Simulation summary

[r2SCAN] cadmium lead tin sulfide Cd2Pb3SnS6 in P3m1 (remark: doubtful: it includes the strain energy of another functional's geometry): heat of formation = -0.6 eV atom⁻¹
[optB88-vdW] molybdenum platinum silicide MoPtSi in Cmmm: calculated band gap E_g = 0.0 eV
[DD-r2SCANH] Mg4SSe3 in Amm2, +3.6% biaxial strain in the (001) plane: calculated smallest valence-to-conduction band gap at the same k-point = 4.279 eV
[PET-MAD-S 1.6 (machine-learned potential)] potassium lithium phosphide K2LiP in Cmcm: heat of formation = -0.5 eV atom⁻¹
[PBEsol] Mo2C (dimolybdenum carbide) in Pnma: DOS within ~0.4 eV of E_F = 0.515 states/eV per atom
[PBEsol+DMFT] intermetallic VGa2 in P6_222: maximum PM-phase persistent d-shell moment = 0.860 μ_B, maximum short-time (τ = 0) d-shell moment = 2.148 μ_B, quasiparticle mass enhancement factor m*/m_b = 1.687
[r2SCAN+D3(BJ)] Zr4SSe6Te in Cm: D_calc = 5.305 g/cc, average distance from each atom to its closest neighbor = 2.670 Å, a-axis length = 27.08 Å, lattice constant b = 3.703 Å, lattice constant c = 6.410 Å, β angle of the conventional unit cell = 103.5 deg
[HSE06] Lu2ZnPtO6 in C2/m: D_calc = 9.960 g/cc, average distance from each atom to its closest neighbor = 2.040 Å, a-axis length = 9.739 Å, lattice constant b = 5.394 Å, lattice constant c = 5.337 Å, β angle of the conventional unit cell = 122.8 deg